DFT results

formula; space group; system; functional; remark; result; measured
Mg2ScPO2; I4/mmm; pressure: 16 GPa; LDA; -; average DOS within approximately ±0.2 eV of the Fermi level 0.019 states/eV per atom; -
Sr-Bi compound SrBi3; Pm-3m; -; PBE; doubtful; "average DOS within approximately ±0.2 eV of the Fermi level 0.482 states/eV per atom; mean Fermi speed 9.232 10⁵ m/s"; -
RuSi2; Fm-3m; -; PW91; -; "average DOS within approximately ±0.2 eV of the Fermi level 0.747 states/eV per atom; mean Fermi speed 5.563 10⁵ m/s"; -
rocksalt tantalum monocarbide; Fm-3m; -; PBEsol; -; "average DOS within approximately ±0.2 eV of the Fermi level 0.312 states/eV per atom; mean Fermi speed 9.611 10⁵ m/s; shear modulus (VRH average) 231.6 GPa; Hill-averaged Young's modulus 567.8 GPa; elastic constant C11 779.6 GPa; elastic constant C12 128.3 GPa"; shear modulus 220 GPa (B1, 300 K), Young's modulus 560 GPa, C11 595 GPa (B1, single crystal, ultrasonics), C12 150 GPa (B1, single crystal, neutron data)
Zr-Ti compound ZrTi5; P-6m2; +2% axial strain in the [11-20] direction; LDA; -; average DOS within approximately ±0.2 eV of the Fermi level 1.071 states/eV per atom; -
Rh-Cu-Al compound RhCuAl2; P2/m; using the NiCuAl2 cell parameters; PBE; -; "average DOS within approximately ±0.2 eV of the Fermi level 0.327 states/eV per atom; mean Fermi speed 7.138 10⁵ m/s"; -
MoSnS2Se2; P3m1; -; r2SCAN; doubtful; average DOS within approximately ±0.2 eV of the Fermi level 0.226 states/eV per atom; -
PtCoGeSi; Pmc2_1; -4.5% uniaxial deformation along [100], cell otherwise fixed; PBE; -; "average DOS within approximately ±0.2 eV of the Fermi level 0.284 states/eV per atom; strain energy per atom 20.02 meV/atom; uniaxial tensile stress (negative in compression) -9.877 GPa"; -
1T-platinum ditelluride; -; -; LDA (VWN); -; "average DOS within approximately ±0.2 eV of the Fermi level 0.422 states/eV per atom; mean Fermi speed 5.935 10⁵ m/s"; -
Sc-Al-Bi compound ScAlBi2; R-3m; -; rSCAN; -; "average DOS within approximately ±0.2 eV of the Fermi level 0.486 states/eV per atom; mean Fermi speed 5.184 10⁵ m/s"; -
V2NbN3; P-6m2; -; PBEsol; doubtful; average DOS within approximately ±0.2 eV of the Fermi level 0.162 states/eV per atom; -
lithium niobium oxide (LiNb2O5); Cmmm; +2.25% axial strain in the [010] direction; r2SCAN; -; "average DOS within approximately ±0.2 eV of the Fermi level 0.228 states/eV per atom; strain energy per atom 4.915 meV/atom; uniaxial tensile stress (negative in compression) 5.442 GPa"; -